First-principles data

Within MACE-MPA-0 (machine-learned potential), Hf5C4O in Immm (remark: without LO-TO splitting) is found to have a highest-frequency Γ mode without LO–TO splitting of 599 cm⁻¹. Within DFT-r2SCAN, ordered HgS0.6Se0.4 in Cm (uniaxially strained by +0.8% along [010]) is found to have a longest Hg–neighbour distance in the first coordination sphere of 2.683 Å and a mean ε_trans of -0.307 %.